First-principles data

rev-vdW-DF2 run on L12 Mn3Sb (Pm-3m), (111) face, 4.3 Å thick finished: work function = 4.42 eV
vdW-DF2 run on TaRh2 (Cmcm), (001) surface, 9.7 Å film finished: work function = 4.97 eV
DFT-r2SCAN run on Sc2SbTe (R3m), (11-20) surface, 6.0 Å film finished: work function = 3.85 eV
DFT-PBEsol run on Fe8Pt (I4/mmm), (100) face, 8.6 Å thick finished: work function = 4.10 eV
DFT-HSE06 run on PtNi3Si4 (P2_1/m), (010) face, 8.5 Å thick finished: work function = 4.73 eV
DFT-PBEsol run on Ta4SiSe8 (F-43m), (001) face, 15.5 Å thick finished: work function = 4.25 eV
DFT (LDA) run on AuAgIn4 (P4/mmm), (101) face, 15.1 Å thick finished: work function = 4.25 eV
DFT (LDA) run on La6In2N (Fm-3m), (111) face, 17.5 Å thick finished: work function = 3.26 eV
DFT (LDA) run on RuIrCo3, film, in (010) orientation,, with a thickness of about 7 Å, orientation given in the ordered crystal's own axes finished: work function = 4.98 eV
mTASK run on WReSe4 (Pmmn), nanosheet, 1-layer finished: work function = 4.01 eV
vdW-DF-C09 run on Zr2NiCu (P2_1/m), (010) face, 8.3 Å thick finished: work function = 3.38 eV
DFT (LDA) run on Mn2ZrGe2 (I4/mmm), (100) surface, 7.5 Å film finished: work function = 4.41 eV
r2SCAN+D3(BJ) run on Zr4InSiC2 (P-6m2), (11-20) face, 5.0 Å thick finished: work function = 3.37 eV
DFT-PBEsol run on In2Se5 (I4/m), (100) face, 3.6 Å thick finished: work function = 5.91 eV
DFT-HSE06 run on FeRh2Ge, film, in (100) orientation,, with a thickness of about 8 Å, orientation given in the ordered crystal's own axes finished: work function = 4.48 eV
r2SCAN+SOC run on TaPd2 (I4/mmm), (001) face, 12.5 Å thick finished: work function = 5.10 eV
DFT-PBEsol run on MgAg2Cu (I4/mmm), (100) face, 6.0 Å thick finished: work function = 4.23 eV
DFT-PBEsol run on Pt2S3Se, Rh substituting for Pt (site 3 of 3) in a sheet, 1 in 12 finished: work function = 6.02 eV
vdW-DF2 run on NbCoGe (Pnma), (010) face, 7.4 Å thick finished: work function = 4.77 eV
HISS run on Ti5AlPb2 (I4/mcm), (101) face, 9.3 Å thick finished: work function = 3.90 eV
DFT-PBEsol run on CaPd2SiP (I4mm), (100) face, 4.1 Å thick finished: work function = 3.89 eV
DFT-r2SCAN run on BaFeSi3, (100) film, about 8 Å thick (on the ordered crystal's own axes), with Ni for the outermost Fe finished: work function = 3.16 eV
vdW-DF3-opt1 run on Nb5Au (Cmmm), (100) surface, 6.9 Å film finished: work function = 4.70 eV
DFT-HSE06 run on BaAu3Ge (I4mm), (100) face, 4.7 Å thick finished: work function = 3.34 eV